Bi3SbSeTe5 (space group Pm, #6), +1% biaxial (001) strain at constant perpendicular cell length; HSEsol; theoretical band gap 0.53 eV